{"formula": "reaction Si(OH)(CH3)2(OSiH3) + H2O → Si(OH)2(CH3)2 + SiH3(OH) in aqueous solution", "case": "1 mol dm⁻³ in pure water, undissociated forms, no explicit solvent", "xc": "r2SCAN-D4/SMD//B3LYP-D4", "remark": "checked against only a few measurements", "change in Gibbs energy on reaction at 25 °C [kJ mol⁻¹]": 6.5}